Computed values

| crystal | symmetry | system | method | Pd–O nearest-neighbour bond length for charge -3 [Å] | palladium displacement from the lattice site in the -3 charge state [Å] | Pd–O nearest-neighbour bond length for charge -4 [Å] | palladium displacement from the lattice site in the -4 charge state [Å] |
|---|---|---|---|---|---|---|---|
| hafnia (HfO2) | Pca21 | substitutional Pd on the Hf site (PdHf) | r2SCAN meta-GGA | 2.11 | 0.45 | 2.06 | 1.16 |